Crystal & Space group & Theory & Result \\
\hline
monoclinic CsAc(CO$_3$)$_2$ & C2/c, #15 & r2SCAN shifted to the HSE06 gap & n(589 nm) at 22° from c 1.59; refractive index for 589 nm light polarised parallel to the b-axis 1.66; 589 nm refractive index along an indicatrix axis inclined at 45° to a 1.69 \\
Rb2SmTbO4 & P2/m & r2SCAN shifted to the HSE06 gap & refractive index n for 589 nm light polarised normal to (001) 1.82; refractive index for 589 nm light polarised parallel to the b-axis 1.90; refractive index for 589 nm light polarised parallel to the a-axis 1.90 \\
triclinic C$_{17}$H$_{12}$ClNO$_2$ & P$\bar{1}$, #2 & r2SCAN+rVV10 shifted to the HSE06 gap & 589 nm refractive index along an indicatrix axis inclined at 34° to a 1.55; real part of the refractive index at 589 nm with the electric field 33° off the b axis 2.29; n(589 nm) at 38° from c 2.79 \\
Cd4MnSeS4 & I-4 & r2SCAN+rVV10 shifted to the HSE06 gap & refractive index at 589 nm (E ⊥ c) 2.53; n (E ∥ c, λ = 589 nm) 2.52 \\
monoclinic Tl$_3$TmBi$_2$Se$_6$ & C2/m, #12 & r2SCAN+rVV10 shifted to the HSE06 gap & refractive index for 589 nm light polarised parallel to the b-axis 4.44; refractive index at 589 nm normal to the bc plane 4.47; n (E ∥ c, λ = 589 nm) 4.68 \\
trigonal Cs$_3$Cd$_2$SnCl$_9$ & P$\bar{3}$m1, #164 & r2SCAN+rVV10 shifted to the HSE06 gap & refractive index at 589 nm (E ⊥ c) 1.99; n (E ∥ c, λ = 589 nm) 2.00 \\
orthorhombic perovskite bismuth indate & Pna2$_1$, #33 & r2SCAN shifted to the HSE06 gap & refractive index for 589 nm light polarised parallel to the a-axis 2.36; refractive index for 589 nm light polarised parallel to the b-axis 2.39; n (E ∥ c, λ = 589 nm) 2.32 \\
NdYNBr3 & C2/m & r2SCAN+rVV10 shifted to the HSE06 gap & 589 nm refractive index along an indicatrix axis inclined at 21° to a 2.09; refractive index for 589 nm light polarised parallel to the b-axis 2.14; n(589 nm) at 51° from c 2.17 \\